Simulation summary

Calculations on the (11-20) surface of LaZrSbO6 in P312 (10.8 Å film) with r²SCAN yield a valence band maximum below the vacuum level of 6.99 eV.
With DD-RSH-CAM, we obtain for Lu substituting for Ba in trigonal Na3Ba3SbBi2 in P31m (site fraction 1/9) (remark: doubtful) a total spin moment per cell of 1 μB.
With r²SCAN, we obtain for Ru substituting for Cr in cubic CrIr3 in Pm-3m (site fraction 1/8) (remark: doubtful) a total spin moment per cell of 11.3 μB.
Calculations on the (100) surface plane of tetragonal Ru3RhAl4 in I4/mmm (film 10.5 angstroms in thickness) with HISS (remark: doubtful) yield a N(E) within ~0.2 eV of E_F of 0.370 states/eV per atom.
With r²SCAN, we obtain for the (100) surface plane of orthorhombic YIrZn in Cmcm (film 4.1 angstroms in thickness) a ⟨d_NN⟩ of 2.519 Å, a vertical distance between the film's topmost and bottommost nuclei of 3.272 Å and a shortest interatomic distance d_min of 2.459 Å.
Calculations on a neutral native Ca interstitial in trigonal Ca2MnBr6 in P-31m (27-atom supercell) with BEEF-vdW yield a total spin moment per cell of 13 μB and a largest on-site spin moment of 4.386 μB.
Calculations on La substituting for Y in YAuSi in P63mc (1 in 8) with PBEsol yield a substitution energy of 0.19 eV.
With HSE06, we obtain for the (100) surface plane of tetragonal Hf5NbIn2 in I4/mmm (film 10.8 angstroms in thickness) (remark: doubtful: it includes the strain energy of another functional's geometry) a specific surface energy of 1.73 J/m^2.
Calculations on monoclinic HfTaSSe3 in Pm with HSE06+D3(BJ) yield a N(E) within ~0.2 eV of E_F of 0.247 states/eV per atom.
With HSE06, we obtain for Te substituting for Br (next to 2 Lu) in a sheet of LuScS2Br2 (1 in 12) a theoretical largest spacing between adjacent energy levels near the Fermi level of 1.492 eV, a theoretical gap between the highest occupied and lowest unoccupied levels of 1.492 eV, a total spin moment per cell of 1 μB and a largest on-site spin moment of 0.630 μB.
As measured, undoped BaSnO3 (perovskite, Pm-3m) has a band gap of 3.1 eV. With HSE06, we obtain for S substituting for O in cubic perovskite BaSnO3 (S doping level: 4.17%) a theoretical largest spacing between adjacent energy levels near the Fermi level of 1.803 eV and a theoretical gap between the highest occupied and lowest unoccupied levels of 1.803 eV.
Calculations on a neutral K-on-Rb antisite in Rb2KCu3As2 in R-3m (32-atom cell) with LC-ωPBE yield a theoretical largest spacing between adjacent energy levels near the Fermi level of 6.200 eV and a theoretical gap between the highest occupied and lowest unoccupied levels of 6.200 eV.
With PBEsol, we obtain for F substituting for O (site 4 of 6) in monoclinic AlNbO4 in P2 (site fraction 1/24) a substitution energy of 0.99 eV.
Calculations on rhombohedral Pd4Ga3Ge in R3 with r²SCAN yield a lattice parameter along the a axis of 6.986 Å and a lattice constant c of 8.467 Å.
With HSE06, we obtain for the (101) surface plane of tetragonal ScTe4 in P4/mcc (film 9.7 angstroms in thickness) a theoretical direct band gap of 1.094 eV.
With r²SCAN+rVV10, we obtain for Ge2SeTe in Pmc21 a heat of formation of -0.09 eV/atom.
With MACE-MPA-0 (machine-learned potential), we obtain for a freestanding sheet of monoclinic TaMoSe3Te in Cm (1L nanosheet) (remark: doubtful: it includes the strain energy of another functional's geometry) a heat of formation of -0.65 eV/atom.
With r²SCAN, we obtain for a neutral Ag antisite on the Cu site in tetragonal Ag4Cu in I4/mmm (25-atom supercell) a N(E) within ~0.4 eV of E_F of 0.249 states/eV per atom.
Calculations on a neutral vacancy on the Ag sublattice in monoclinic SrY2Ag2Al7 in C2/m (36-atom supercell) with r²SCAN yield a mean radial shift ⟨Δr⟩ of the defect's first neighbours (negative if inward) of -0.023 Å and a largest host-atom relaxation distance of 0.099 Å.
Calculations on a neutral vacancy on the Ge sublattice (site 3 of 3) in orthorhombic Ge5Si2C in Cmm2 (32-atom supercell) with LDA yield a N(E) within ~0.4 eV of E_F of 0.260 states/eV per atom.
With r²SCAN+D3(BJ), we obtain for Ba substituting for Na in rhombohedral NaBiF6 in R-3 (site fraction 1/4) (remark: doubtful) a total spin moment per cell of 0.924 μB.
With HSE06, we obtain for the (0001) surface plane of rhombohedral Co3Ga2Al2 in R-3m (film 19.2 angstroms in thickness) a theoretical electronic band gap of 0.00 eV.
With SevenNet-0 (machine-learned potential), we obtain for Cd substituting for In in orthorhombic Au2In in Cmc2_1 (site fraction 1/12) a substitution energy of 0.00 eV.
Calculations on the (10-11) surface of ScInO in R-3m (11.8 Å film) with PBEsol (remark: doubtful) yield a N(E) within ~0.2 eV of E_F of 0.283 states/eV per atom.